{"formula": "monoclinic Ba2Ge3O8", "sg": "P21/c, No. 14", "xc": "r²SCAN0", "calculated smallest direct gap [eV]": 6.24, "theoretical density [g/cm3]": 4.73, "formation energy ΔEcp relative to the most competing phases [meV per atom]": 20}
{"formula": "orthorhombic MnAlF5", "sg": "Cmcm, No. 63", "xc": "HSE06", "largest atom-resolved magnetic moment [μ_B]": 4.19, "magnetization [T]": 0.00, "energy of the lowest non-ferromagnetic order relative to the ferromagnetic state [meV per magnetic atom]": -2, "measured": "MnAlF5 (phase not stated): ordered moment = 4.05 μB (for Mn, 1.2 K)"}
{"formula": "orthorhombic Ca2Si3", "sg": "Cmcm, No. 63", "xc": "r²SCAN", "E_form [eV/atom]": -0.5}
{"formula": "orthorhombic Na2ZnS2", "sg": "Ibam, No. 72", "xc": "r²SCAN", "B0 [GPa]": 36}
{"formula": "rhombohedral Mg4Se3S", "sg": "R3m, No. 160", "xc": "derived from AMSET without the carriers' screening of phonons (r²SCAN's bands fitted to HSE06's, with spin-orbit coupling), and from the phonons' Boltzmann equation (r²SCAN)", "maximum n-type thermoelectric figure of merit at 900 K (κL scaled from 300 K)": 0.068}
{"formula": "monoclinic Cu2ZnGeTe2S2", "sg": "C2, No. 5", "xc": "HSE06", "calculated smallest direct gap [eV]": 1.07}
{"formula": "hexagonal MgVB4", "sg": "P6/mmm, No. 191", "xc": "r²SCAN, from the Fermi surface", "mean plasma frequency [eV]": 3.75}
{"formula": "rhombohedral Ho2CCl2", "sg": "R-3m, No. 166", "xc": "HSE06+D3", "theoretical density [g/cm3]": 6.69, "formation energy ΔEcp relative to the most competing phases [meV per atom]": -27}